Simulation summary

Task: estimate the r²SCAN+rVV10 result for one Bi atom on free-standing monolayer 1H-MoS2 with O in place of both S atoms of one column (remark: not checked against measurements; assumes that the spin changes freely).
Answer: through-sheet diffusion barrier from where the atom lands 7.34 eV

Q: What does HSE06+rVV10 on r²SCAN+rVV10 geometries give for one Mn atom on defect-free freestanding single-layer 1T-ZrS2 (remark: not checked against measurements)?
A: The through-sheet diffusion barrier from where the atom lands is 2.98 eV.

Task: estimate the r²SCAN+rVV10 result for one Sb atom on free-standing monolayer 1H-MoS2 with a 21.8° tilt boundary of pentagons and heptagons, with S-S bonds (remark: not checked against measurements).
Answer: through-sheet diffusion barrier from where the atom lands 1.43 eV

Q: What does HSE06+rVV10 on r²SCAN+rVV10 geometries give for one Ag atom on free-standing pristine graphene (remark: not checked against measurements)?
A: The through-sheet diffusion barrier from where the atom lands is 12.07 eV.

Task: estimate the RPBE on r²SCAN+rVV10 geometries result for one Ti atom on free-standing monolayer h-BN with a single N vacancy (remark: not checked against measurements; a trap on the path costs more to leave).
Answer: Ea for penetration of the sheet from above, from the landing site 1.88 eV and ΔE‡ for upward passage through the sheet, relative to the landing site on the lower face 1.88 eV

Q: What does rev-vdW-DF2 on r²SCAN+rVV10 geometries give for lone Au adatom on a suspended 1H-MoS2 sheet, one layer thick, with a 21.8° tilt boundary of pentagons and heptagons with Mo-Mo bonds (remark: not checked against measurements)?
A: The through-sheet diffusion barrier from where the atom lands is 2.13 eV.

Task: estimate the r²SCAN+rVV10 result for a single Pd atom on a free-standing 1H-MoS2 sheet one layer thick, with one S vacancy on its upper face, stretched 2% biaxially (remark: not checked against measurements).
Answer: Ea for penetration of the sheet from above, from the landing site 4.96 eV and ΔE‡ for upward passage through the sheet, relative to the landing site on the lower face 2.99 eV

Task: estimate the rev-vdW-DF2 on r²SCAN+rVV10 geometries result for In adatom on free-standing h-BN monolayer containing a four-atom nanopore (one N and its three nearest neighbours) with O in place of its 6 rim atoms (remark: not checked against measurements).
Answer: through-sheet diffusion barrier from where the atom lands 0.97 eV

Task: estimate the r²SCAN+rVV10 result for single In atom on free-standing graphene with a C monovacancy (remark: not checked against measurements).
Answer: through-sheet diffusion barrier from where the atom lands 4.00 eV

Q: What does rev-vdW-DF2 give for one Ti atom on free-standing monolayer 1H-NbS2 with one S vacancy in the upper face (remark: not checked against measurements)?
A: The Ea for penetration of the sheet from above, from the landing site is 1.46 eV and the ΔE‡ for upward passage through the sheet, relative to the landing site on the lower face is 2.00 eV.

Q: What does rev-vdW-DF2 on r²SCAN+rVV10 geometries give for one Ru atom on a free-standing octahedral (1T) SnS2 monolayer missing one S atom from the upper face and a nearest S atom from the lower face (remark: not checked against measurements)?
A: The through-sheet diffusion barrier from where the atom lands is 1.45 eV.

Q: What does RPBE on rev-vdW-DF2 geometries give for single Mg atom on freestanding 1H-TaS2 monolayer with an S divacancy formed by removing the top and bottom S atoms of one column (remark: not checked against measurements)?
A: The through-sheet diffusion barrier from where the atom lands is 2.13 eV.